AlCoRuTa in F-43m, No. 216 | r2SCAN | density of states within about 0.4 eV of the Fermi energy: 0.344 states/eV per atom | degree of spin polarisation around E_F: 96.70 % | largest single-site spin moment (m_max): 1.165 Bohr magnetons
AlGa4AsSb4 in R3m, No. 160 | LDA | density of states within about 0.4 eV of the Fermi energy: 0.053 states/eV per atom
WMoIrRh in Pmmm, neutral Ir vacancy, 32-atom cell | LDA | density of states within about 0.4 eV of the Fermi energy: 0.676 states/eV per atom
Ti2Mo3Si4 in P21/c, Sb substituting for Si (next to 4 Mo, 1 Si and 4 Ti), 1 in 16 | r2SCAN | density of states within about 0.4 eV of the Fermi energy: 0.673 states/eV per atom